First-principles data

Task: estimate the PBEsol result for Sc8Rh4Co2NiPd (P2/m, No. 10).
Answer: atomic volume 15.9 Å³/atom

Q: What does LDA give for Pb2Sb2O4ICl (Amm2, No. 38)?
A: The atomic volume is 19.4 Å³/atom.

Task: estimate the rigid-ion Morse (force field) result for Mg2GeSiO6 (P21/c, No. 14).
Answer: atomic volume 9.0 Å³/atom

Task: estimate the r2SCAN result for WMo3P6Sb2 (Cm, No. 8).
Answer: atomic volume 16.4 Å³/atom

Q: What does HISS give for MgLuNO (P4/mmm, No. 123)?
A: The atomic volume is 11.8 Å³/atom.

Q: What does MACE-MPA-0 (machine-learned potential) give for Fe2Co3Ni3 (P-1, No. 2)?
A: The atomic volume is 11.2 Å³/atom.

Task: estimate the PBEsol result for CaCoRuP2 (F222, No. 22).
Answer: atomic volume 14.6 Å³/atom

Task: estimate the r2SCAN+D3(BJ) result for BaPt2P (Fddd, No. 70).
Answer: atomic volume 25.8 Å³/atom

Task: estimate the r2SCAN result for Ti6C2N (P42/mnm, No. 136).
Answer: atomic volume 12.8 Å³/atom

Q: What does SevenNet-l3i5 (machine-learned potential) give for K2HfH4F2 (Amm2, No. 38)?
A: The atomic volume is 13.8 Å³/atom.

Q: What does HSE06 give for CdZn4S2Se3 (R3m, No. 160)?
A: The atomic volume is 22.9 Å³/atom.

Q: What does PET-OMAD-S (machine-learned potential) give for CsTlCu2Ti2Se6 (Pm, No. 6)?
A: The atomic volume is 23.5 Å³/atom.

Task: estimate the PET-OMAD-S+D3(BJ) (machine-learned potential) result for Al3As2Sb (Pmn21, No. 31).
Answer: atomic volume 24.1 Å³/atom

Q: What does PBEsol give for Mg3RuPd2Ge3 (P-62m, No. 189)?
A: The atomic volume is 15.9 Å³/atom.

Q: What does HSE06 give for LiTl2GaF6 (P-3m1, No. 164)?
A: The atomic volume is 16.0 Å³/atom.

Task: estimate the PBEsol result for Sc3HfTiN4 (C2/m, No. 12).
Answer: atomic volume 12.1 Å³/atom

Q: What does SevenNet-l3i5 (machine-learned potential) give for Cr2CoIrC (C2/m)?
A: The atomic volume is 11.0 Å³/atom.

Task: estimate the r2SCAN result for TiTaMoRh (F-43m).
Answer: atomic volume 15.6 Å³/atom

Task: estimate the HSE06+D3 result for TiSn2S6 (P-31m, No. 162).
Answer: atomic volume 22.4 Å³/atom

Q: What does HSE06 give for SrS6 (C2/c)?
A: The atomic volume is 29.0 Å³/atom.

Task: estimate the PBEsol result for V18CuNi2P3 (P3, No. 143).
Answer: atomic volume 12.2 Å³/atom

Task: estimate the r2SCAN result for Zr2AlSi2 (C2/c, No. 15).
Answer: atomic volume 17.0 Å³/atom

Task: estimate the LDA result for ZrTaAu8 (Cmmm, No. 65).
Answer: atomic volume 16.9 Å³/atom

Task: estimate the PBEsol+D3(BJ) result for LuSeH (P-6m2, No. 187).
Answer: atomic volume 14.4 Å³/atom